Computed values

| Crystal | Method | Remark | Result |
|---|---|---|---|
| bare MgO(100) | HSE06//r2SCAN+rVV10 | a thin slab's edges, which may be those of its other face | valence-band maximum (VBM) referenced to the vacuum level -6.11 eV; E_C relative to E_vac -1.22 eV |
| free-standing monolayer TiS3 | hybrid DFT (HSE06) | such values missed their lab check | vacuum-referenced valence band maximum -5.76 eV |